Compound, System, Functional, Remark, "Effective piezoelectric coefficient d33,f of a clamped film along the film normal [pm/V]"
wurtzite Al0.75Sc0.25N with Ga on 8.33% of the cation sites, "(0001) film at +2% biaxial strain, one quasi-random Al32Sc12Ga4N48 cell, single domain", PBEsol, the same calculation in r2SCAN+rVV10 missed its lab check, 15.90